compound, space group, method, result
MgTe, Pm-3n, r²SCAN + spin-orbit coupling, valence-band Δ_SO 0.16 eV; spin splitting ΔE_VB 0.00 meV; valence-band spin-splitting coefficient α 0.00 eV Å; spin splitting of the conduction band 0.00 meV; spin-splitting parameter α of the conduction band 0.00 eV Å
KNa2Sb, Fm-3m, r²SCAN + spin-orbit coupling, valence-band Δ_SO 0.54 eV; spin splitting ΔE_VB 0.00 meV; valence-band spin-splitting coefficient α 0.00 eV Å; spin splitting of the conduction band 0.00 meV; spin-splitting parameter α of the conduction band 0.00 eV Å
inverse perovskite LiBaF3, -, r²SCAN + spin-orbit coupling, valence-band Δ_SO 0.14 eV; spin splitting ΔE_VB 0.00 meV; valence-band spin-splitting coefficient α 0.00 eV Å; spin splitting of the conduction band 0.00 meV; spin-splitting parameter α of the conduction band 0.00 eV Å
defect stannite ZnIn2Se4, -, r²SCAN + spin-orbit coupling, valence-band Δ_SO 0.37 eV; spin splitting ΔE_VB 0.00 meV; valence-band spin-splitting coefficient α 0.05 eV Å; spin splitting of the conduction band 0.00 meV; spin-splitting parameter α of the conduction band 0.06 eV Å
ordered Mg2Sn0.5Si0.5, R-3m, r²SCAN + spin-orbit coupling, valence-band Δ_SO 0.33 eV; spin splitting ΔE_VB 0.00 meV; valence-band spin-splitting coefficient α 0.00 eV Å; spin splitting of the conduction band 0.00 meV; spin-splitting parameter α of the conduction band 0.00 eV Å
SrLaSbTe, R3m, r²SCAN + spin-orbit coupling, valence-band Δ_SO 0.62 eV; spin splitting ΔE_VB 0.00 meV; spin splitting of the conduction band 0.00 meV; spin-splitting parameter α of the conduction band 0.24 eV Å
FrCl, Fm-3m, r²SCAN + spin-orbit coupling, valence-band Δ_SO 0.46 eV; spin splitting ΔE_VB 0.00 meV; valence-band spin-splitting coefficient α 0.00 eV Å; spin splitting of the conduction band 0.00 meV; spin-splitting parameter α of the conduction band 0.00 eV Å
CsMgCd3As3, Pmm2, r²SCAN + spin-orbit coupling, valence-band Δ_SO 0.27 eV; spin splitting ΔE_VB 9 meV; valence-band spin-splitting coefficient α 0.21 eV Å; spin splitting of the conduction band 0.00 meV; spin-splitting parameter α of the conduction band 0.06 eV Å
rock-salt BaSe, Fm-3m, r²SCAN + spin-orbit coupling, valence-band Δ_SO 0.41 eV; spin splitting ΔE_VB 0.00 meV; valence-band spin-splitting coefficient α 0.00 eV Å; spin splitting of the conduction band 0.00 meV; spin-splitting parameter α of the conduction band 0.00 eV Å
ordered CaSe0.5S0.5, R-3m, r²SCAN + spin-orbit coupling, valence-band Δ_SO 0.28 eV; spin splitting ΔE_VB 0.00 meV; valence-band spin-splitting coefficient α 0.00 eV Å; spin splitting of the conduction band 0.00 meV; spin-splitting parameter α of the conduction band 0.00 eV Å
In2AlSb3, I-4m2, r²SCAN + spin-orbit coupling, valence-band Δ_SO 0.70 eV; spin splitting ΔE_VB 0.00 meV; valence-band spin-splitting coefficient α 0.07 eV Å; spin splitting of the conduction band 0.00 meV; spin-splitting parameter α of the conduction band 0.07 eV Å
orthorhombic LiInSe2, -, r²SCAN + spin-orbit coupling, valence-band Δ_SO 0.38 eV; spin splitting ΔE_VB 0.00 meV; valence-band spin-splitting coefficient α 0.12 eV Å; spin splitting of the conduction band 0.00 meV
GaAl3P4, P-43m, r²SCAN + spin-orbit coupling, valence-band Δ_SO 0.064 eV; spin splitting ΔE_VB 0.00 meV; spin splitting of the conduction band 0.00 meV
zinc-blende CdSe, -, r²SCAN + spin-orbit coupling, valence-band Δ_SO 0.35 eV; spin splitting ΔE_VB 1 meV; spin splitting of the conduction band 0.00 meV
LaAc5P6, C2/m, r²SCAN + spin-orbit coupling, valence-band Δ_SO 0.22 eV; spin splitting ΔE_VB 0.00 meV; valence-band spin-splitting coefficient α 0.00 eV Å; spin splitting of the conduction band 0.00 meV; spin-splitting parameter α of the conduction band 0.00 eV Å
cubic perovskite NaMgF3, -, r²SCAN + spin-orbit coupling, valence-band Δ_SO 0.033 eV; spin splitting ΔE_VB 0.00 meV; valence-band spin-splitting coefficient α 0.00 eV Å; spin splitting of the conduction band 0.00 meV; spin-splitting parameter α of the conduction band 0.00 eV Å
ordered Cs0.5Rb0.5GaH4, R-3m, r²SCAN + spin-orbit coupling, valence-band Δ_SO 0.087 eV; spin splitting ΔE_VB 0.00 meV; valence-band spin-splitting coefficient α 0.00 eV Å; spin splitting of the conduction band 0.00 meV; spin-splitting parameter α of the conduction band 0.00 eV Å
AgCu2PSe4, I-42m, r²SCAN + spin-orbit coupling, valence-band Δ_SO 0.13 eV; spin splitting ΔE_VB 17 meV; valence-band spin-splitting coefficient α 0.37 eV Å; spin splitting of the conduction band 0.00 meV
Ba2CeSnO6, Fm-3m, r²SCAN + spin-orbit coupling, valence-band Δ_SO 0.017 eV; spin splitting ΔE_VB 0.00 meV; valence-band spin-splitting coefficient α 0.00 eV Å; spin splitting of the conduction band 0.00 meV; spin-splitting parameter α of the conduction band 0.00 eV Å
FrNaCdS2, I-4m2, r²SCAN + spin-orbit coupling, valence-band Δ_SO 0.16 eV; spin splitting ΔE_VB 1 meV; valence-band spin-splitting coefficient α 0.05 eV Å; spin splitting of the conduction band 0.00 meV
Cd2TiO4, Fd-3m, r²SCAN + spin-orbit coupling, valence-band Δ_SO 0.014 eV; spin splitting ΔE_VB 0.00 meV; valence-band spin-splitting coefficient α 0.00 eV Å; spin splitting of the conduction band 0.00 meV; spin-splitting parameter α of the conduction band 0.00 eV Å
rock-salt CsBr, Fm-3m, r²SCAN + spin-orbit coupling, valence-band Δ_SO 0.51 eV; spin splitting ΔE_VB 0.00 meV; valence-band spin-splitting coefficient α 0.00 eV Å; spin splitting of the conduction band 0.00 meV; spin-splitting parameter α of the conduction band 0.00 eV Å
stannite Cu2CdGeS4, -, r²SCAN + spin-orbit coupling, valence-band Δ_SO 0.053 eV; spin splitting ΔE_VB 0.00 meV; spin splitting of the conduction band 0.00 meV; spin-splitting parameter α of the conduction band 0.08 eV Å
SrCd3Ti4O12, Im-3, r²SCAN + spin-orbit coupling, valence-band Δ_SO 0.023 eV; spin splitting ΔE_VB 0.00 meV; valence-band spin-splitting coefficient α 0.00 eV Å; spin splitting of the conduction band 0.00 meV; spin-splitting parameter α of the conduction band 0.00 eV Å